DFT results

Q: What does r2SCAN meta-GGA give for Mg₃Ag₂P₂Se [No. 123]?
A: The density is 4.805 g/cm³, the mean distance to the nearest neighbour is 2.700 Å, the lattice constant a is 3.923 Å, the lattice constant c is 9.645 Å and the mean distance from the Se site to its 6 nearest neighbours is 2.706 Å.